{"formula": "NaMg2Pt", "sg": "Fm-3m", "xc": "r2SCAN", "bulk modulus [GPa]": 67}
{"formula": "Re3O8", "sg": "No. 10", "case": "spin polarization neglected", "xc": "PBE", "bulk modulus [GPa]": 223}